amorphous In-Ga-Zn oxide (In:Ga:Zn = 1:4:1), O atom (neighbours Ga at 1.90 Å (which has 6 O), Ga at 2.00 Å (6 O), In at 2.14 Å (5 O)), defect-free, quenched sample 2, 1 eV broadening, energy scale calibrated to ZnO's measured peak / r²SCAN with a full core hole (remark: not checked against measurements; a learned potential made the glass) / O K-edge absorption intensity at the top of peak 1 of 3 (as a cross section) 0.99 Mb / maximum cross-section σ_max of O K-edge absorption peak 2 of 3 1.05 Mb / photoabsorption cross-section σ at the 3rd of 3 O K-edge peaks 0.38 Mb
amorphous ternary oxide containing indium and gallium in a mole ratio of 1 to 2, O atom (neighbours Ga at 1.85 Å (which has 4 O), In at 2.10 Å (5 O), In at 2.16 Å (5 O)), defect-free, quenched sample 5, 1 eV broadening, energy scale calibrated to ZnO's measured peak / r²SCAN with a full core hole (remark: not checked against measurements; a learned potential made the glass) / O K-edge absorption intensity at the top of peak 1 of 4 (as a cross section) 1.26 Mb / maximum cross-section σ_max of O K-edge absorption peak 2 of 4 0.89 Mb / photoabsorption cross-section σ at the 3rd of 4 O K-edge peaks 0.62 Mb / absolute height of the 4th of 4 oxygen K-edge XAS peaks 0.39 Mb
amorphous oxide with a metal composition of In:Ga:Zn = 2:3:1, O atom (of a hydroxyl; neighbours Ga at 2.01 Å (which has 5 O), In at 2.18 Å (6 O), In at 2.38 Å (6 O); H at 0.972 Å; 0.97 Å from the defect) at interstitial H (charge +1; as a hydroxyl; nearest metals Ga at 2.5 Å, In at 2.6 Å, In at 2.8 Å, In at 2.8 Å and In at 3.1 Å), 1 eV broadening, energy scale calibrated to ZnO's measured peak / r²SCAN with half a core hole (remark: not checked against measurements; a learned potential made the glass) / O K-edge absorption intensity at the top of peak 1 of 2 (as a cross section) 1.35 Mb / maximum cross-section σ_max of O K-edge absorption peak 2 of 2 1.17 Mb